Crystal & Symmetry & Case & Method & Result \\
\hline
InBF4 & I-42m & - & PBEsol & bulk modulus 18 GPa \\
Ba$_{4}$Y$_{3}$LuO$_{10}$ & Cm & (010)-plane biaxial strain: -3%, cell clamped out of plane & LDA & theoretical smallest direct gap 2.503 eV \\